Computed values

Br4CoCu2 [I-42m, tetragonal] was studied in BEEF-vdW (remark: doubtful), where its hole mass (harmonic mean over directions) equals 1.739 m_e.
Within MN12-L, CaMgS2 [P4/mmm, tetragonal] is found to have a hole mass (harmonic mean over directions) of 0.563 m_e.
NaO3Zr [C2/m, monoclinic] was studied in HSE06 (remark: doubtful), where its hole mass (harmonic mean over directions) equals 6.287 m_e.
ClCoO6Sr [P312, trigonal] was studied in MS2, where its hole mass (harmonic mean over directions) equals 4.451 m_e.
Within GGA-PBEsol, MgY2SiN4 [I-42m] is found to have a hole mass (harmonic mean over directions) of 1.495 m_e, a shear modulus (Hill average) of 30.99 GPa, a Young's modulus (Hill average) of 85.71 GPa, an elastic constant C11 of 184.7 GPa and an elastic constant C12 of 95.23 GPa.
AgCsSe [P63/mmc, hexagonal] was studied in r²SCAN, where its hole mass (harmonic mean over directions) equals 0.195 m_e.
Within GGA-PBEsol, CdFrLiSeTe [C2221, orthorhombic] is found to have a hole mass (harmonic mean over directions) of 0.409 m_e, a shear modulus (Hill average) of 11.58 GPa, a Young's modulus (Hill average) of 29.54 GPa, a Poisson's ratio (Hill average) of 0.276 and a longitudinal speed of sound in a polycrystal of 2.519 km/s.
AgAlHg2S4 [I-42m, tetragonal] was studied in r2SCAN+D4 (remark: doubtful), where its hole mass (harmonic mean over directions) equals 1.093 m_e.
Within AM05, YLuTa2O8 [C2] is found to have a hole mass (harmonic mean over directions) of 1.803 m_e.
Within SOGGA, ReAlSn [I4mm] (remark: doubtful: the gap is so narrow that the bands may be inverted) is found to have a hole mass (harmonic mean over directions) of 0.626 m_e.
Within EV93, O6V2Zn [Amm2, orthorhombic] (remark: doubtful) is found to have a hole mass (harmonic mean over directions) of 1.752 m_e.
CdClIO2PbSr [Cm, monoclinic] was studied in GGA-PBEsol, where its hole mass (harmonic mean over directions) equals 0.998 m_e, its shear modulus (Hill average) equals 14.09 GPa, its Young's modulus (Hill average) equals 36.43 GPa, its Poisson's ratio (Hill average) equals 0.292 and its longitudinal speed of sound in a polycrystal equals 2.820 km/s.
MgCd2Zn2Se5 [Imm2] was studied in WC, where its hole mass (harmonic mean over directions) equals 0.284 m_e.
ordered BeSe0.75S0.25 [I4mm, tetragonal] was studied in r2SCAN+D3(BJ), where its hole mass (harmonic mean over directions) equals 0.517 m_e, its highest zone-centre vibration of the computed cell equals 650.0 cm⁻¹ and its energy of mixing from BeSe and BeS in the P4/nmm structure equals 3.431 meV/atom.
PbZn3S4 [P-43m] was studied in r²SCAN, where its hole mass (harmonic mean over directions) equals 0.874 m_e.
Li6OTe2 [Fm-3m, cubic] was studied in GGA-PBEsol, where its hole mass (harmonic mean over directions) equals 0.363 m_e, its shear modulus (Hill average) equals 17.99 GPa, its Young's modulus (Hill average) equals 44.78 GPa, its elastic constant C11 equals 66.99 GPa and its elastic constant C12 equals 10.41 GPa.